Computed values

When tetragonal BrI₂Na₃(1 1 0) [I4/mmm, #139] (9.4 Å film) is calculated with HSE06 hybrid DFT, the calculated band gap is 4.86 eV. We ran r²SCAN+SOC on orthorhombic Ge₂MoSi₂W(0 1 0) [Amm2, #38] (4.6 Å film) (remark: doubtful: it includes the strain energy of another functional's geometry) and found that its surface energy is 1.94 J/m². We ran DFT (PBEsol) on trigonal CoRu₂ [P-3m1, #164] and found that its formation energy is 0.18 eV per atom. We ran vdW-DF2 on rhombohedral GeMoO₂ [R-3m, #166] (remark: doubtful: it includes the strain energy of another functional's geometry) and found that its formation energy is -1.35 eV per atom. When orthorhombic Ag₂Ba [Cmmm, #65] is calculated with r2SCAN meta-GGA (remark: doubtful), the density of states within about 0.4 eV of the Fermi level is 0.390 states/eV per atom. We ran r2SCAN meta-GGA on tetragonal GaRhV₂(1 0 0) [I4/mmm, #139] (10.3 Å film) and found that its mean distance to the nearest neighbour is 2.501 Å, its distance between the film's outermost nuclei is 8.524 Å and its shortest distance between two atoms is 2.394 Å. We ran PBEsol+DMFT on a Hg-on-Al substitution in cubic AlFe₃ [Fm-3m, #225] (1 in 8) and found that its largest lasting moment of a d shell in the paramagnet is 2.344 μB and its largest instantaneous moment of a d shell is 2.629 μB. When an Au-on-As substitution (6-fold site) in monoclinic As₂Se₃ [C2/m, #12] (1 in 12) is calculated with optB88-vdW (remark: doubtful: it includes the strain energy of another functional's geometry), the substitution energy is 0.77 eV. When tetragonal Ga₄InP₅(1 0 0) [I-4m2, #119] (3.9 Å film) is calculated with HSE06 hybrid DFT, the mean distance to the nearest neighbour is 2.308 Å, the distance between the film's outermost nuclei is 2.730 Å and the shortest distance between two atoms is 2.279 Å. When S substituting for O (4-fold site) in BaSiP2O8 [C2/m] (1 in 24) is calculated with HSE06 hybrid DFT, the substitution energy is 3.39 eV. When a neutral K vacancy in K2MgCoH6 [P-3] (30-atom cell, from the pure elements) is calculated with PET-OMat-S (machine-learned potential), the formation energy is 0.21 eV. When orthorhombic AgAlSe₄Sn [Imma, #74] is calculated with r2SCAN meta-GGA, the calculated widest gap near the Fermi level is 0.301 eV and the calculated gap between filled and empty levels is 0.301 eV. Experimentally, AgAlSe4Sn (tetragonal) has a band gap of 1.85 eV. We ran DFT (PBEsol) on tetragonal Pd₂RuSc₃ [P4/mmm, #123] and found that its density of states within about 0.2 eV of the Fermi level is 0.518 states/eV per atom. We ran GAM on a Li-on-Al substitution in L21 AlCo₂Ta (1 in 8) (remark: doubtful: it includes the strain energy of another functional's geometry) and found that its substitution energy is 2.84 eV. We ran PET-OMAD-S (machine-learned potential) on RhIn2 [P-62m] and found that its formation energy is -0.28 eV per atom. We ran vdW-DF-C09 on a (010) film of MgCdZnTe3 (about 9 Å thick (on the ordered crystal's own axes)) and found that its ionization energy is 5.45 eV.